Calculated properties

r2SCAN+rVV10 predicts that Pd2La2Se in R-3m has a lightness (L*) of 68, a CIE 1976 a* coordinate of 5, a b* value of -1 and a CIELAB chroma of 5.
DFT-r2SCAN gives Ga2PtSc3 in P4/mmm a lightness (L*) of 79, a CIE 1976 a* coordinate of 1, a b* value of 5 and a CIELAB chroma of 5.